Simulation summary

compound  space group  case  method  remark  result
MoSi2 (molybdenum disilicide)  I4/mmm, no. 139  P_i, P_P2 = 1 bar, solid solution only, compounds not considered  DFT-r2SCAN  not checked against measurements  common logarithm of the equilibrium P-to-host atom ratio in solid solution at 100 °C -69.4; common logarithm of the equilibrium P-to-host atom ratio in solid solution at 400 °C -40.4; common logarithm of the equilibrium P-to-host atom ratio in solid solution at 800 °C -27.0
Mo3Si (trimolybdenum silicide)  Pm-3n, no. 223  P_i, PH3/H2 atmosphere at 1 bar per gas, in the absence of compound formation  r2SCAN+rVV10 on rescaled r2SCAN geometries  not checked against measurements  common logarithm of the equilibrium P-to-host atom ratio in solid solution at 100 °C -70.0; common logarithm of the equilibrium P-to-host atom ratio in solid solution at 400 °C -38.2; common logarithm of the equilibrium P-to-host atom ratio in solid solution at 800 °C -23.3
Ti  P63/mmc  P trapped at a vacancy, vacancies in equilibrium, under 1 bar each of PH3 and H2, if no compound forms  r2SCAN+rVV10 on rescaled r2SCAN geometries  not checked against measurements; beyond the dilute limit, so only a formal value  common logarithm of the equilibrium P-to-host atom ratio in solid solution at 100 °C 29.5; common logarithm of the equilibrium P-to-host atom ratio in solid solution at 400 °C 16.9; common logarithm of the equilibrium P-to-host atom ratio in solid solution at 800 °C 11.2
W  Pm-3n  P trapped at a vacancy, the lowest of the inequivalent W sites, vacancies in equilibrium, under 1 bar each of PH3 and H2, if no compound forms  PBEsol on rescaled r2SCAN geometries  not checked against measurements  common logarithm of the equilibrium P-to-host atom ratio in solid solution at 100 °C -5.8; common logarithm of the equilibrium P-to-host atom ratio in solid solution at 400 °C -2.4
CoSi  P213  interstitial P, P takes a site of Si and pushes that atom out, under 1 bar each of PH3 and H2, if no compound forms  RPBE on rescaled r2SCAN geometries  not checked against measurements  common logarithm of the equilibrium P-to-host atom ratio in solid solution at 100 °C -71.7; common logarithm of the equilibrium P-to-host atom ratio in solid solution at 400 °C -39.4; common logarithm of the equilibrium P-to-host atom ratio in solid solution at 800 °C -24.3